Computed values

ScTiRu<sub>2</sub> (P4/mmm, no. 123) was studied in DFT-PBE (remark: doubtful: it includes the strain energy of another functional's geometry), where its formation energy referenced to the Pm-3m phases of ScRu and TiRu equals 1.615 meV per atom.